Computed values

Fe1 Ir1 Te4 (space group P2_1/c, monoclinic) / HSE / calculated band gap: 0.0 eV